Calculated properties

Crystal, System, Theory, Remark, Result
the aqueous cleavage of the Si-N bond of Si(NHSiH3)(NH2)2-NH2 (a cluster model of silicon nitride) by HF2⁻ with NH4⁺, "3 further explicit waters, etchant at 1 mol/L, its parts already together, associative path", ωB97M-V/C-PCM//B3LYP-D4, this method missed its lab check, G(reactant complex) − G(separated reactants) at 25 °C 20.2 kJ mol⁻¹; ΔG of TS1 for Si-F bond formation at 25 °C with respect to the separate reactants 39.0 kJ mol⁻¹; Gibbs energy of the addition intermediate at 25 °C measured from the isolated reactants -21.9 kJ mol⁻¹; G(TS2) − G(separated reactants) for the Si–N bond-breaking step at 25 °C -2.3 kJ mol⁻¹; free energy of the product complex with respect to the isolated reactants at 25 °C -48.4 kJ mol⁻¹
the aqueous cleavage of the Ge-N bond of GeF3-NH2 (a cluster model of the oxidised surface of a nitride of Ge) by acid hydrolysis with H3O⁺, "3 further explicit waters, etchant at 1 mol/L, associative path", DLPNO-CCSD(T)/CBS//B3LYP-D4 plus ωB97M-V/SMD solvation, this method missed its lab check, "G(reactant complex) − G(separated reactants) at 25 °C 36.9 kJ mol⁻¹; ΔG of TS1 for Ge-O bond formation at 25 °C with respect to the separate reactants 39.0 kJ mol⁻¹; G(first intermediate, adduct) − G(separated reactants) at 25 °C 28.6 kJ mol⁻¹; relative Gibbs energy of the adduct INT2 (25 °C, separated reactants as zero) -9.5 kJ mol⁻¹; free energy of the Ge–O bond-forming transition state TS3 relative to the isolated reactants at 25 °C 1.9 kJ mol⁻¹; relative free energy ΔG of the adduct INT3 at 25 °C with the separated reactants as reference -44.2 kJ mol⁻¹"
aqueous cleavage of the Si-O bond of Si(OH)2-O in the ring Si(OH)2O(SiH2O) (a cluster model of strained SiO2) by two HF, "3 additional explicit water molecules, 1 M preassociated etchant, associative pathway", DLPNO-CCSD(T)/CBS//B3LYP-D4 plus ωB97M-V/SMD solvation, this method missed its lab check, "G(reactant complex) − G(separated reactants) at 25 °C 31.6 kJ mol⁻¹; ΔG‡(TS1) relative to separated reactants (Si–F formation + 4 H transfers, 25 °C) 42.0 kJ mol⁻¹; Gibbs energy of the addition intermediate at 25 °C measured from the isolated reactants -8.4 kJ mol⁻¹; free energy of the product complex with respect to the isolated reactants at 25 °C -97.0 kJ mol⁻¹"
acid hydrolysis of the Ti–N bond by aqueous H3O⁺ in the TiF3-NH2 cluster model of an oxidized titanium nitride surface, "3 additional explicit water molecules, 1 M etchant, hydrolysis", DLPNO-CCSD(T)/CBS//B3LYP-D4 plus ωB97M-V/SMD solvation, this method missed its lab check; includes the metal's uptake of water; the metal may hold too few waters, G(reactant complex) − G(separated reactants) at 25 °C -93.7 kJ mol⁻¹; ΔG(separated reactants → TS) at 25 °C for Ti–N rupture -29.7 kJ mol⁻¹; free energy of the product complex with respect to the isolated reactants at 25 °C -125.0 kJ mol⁻¹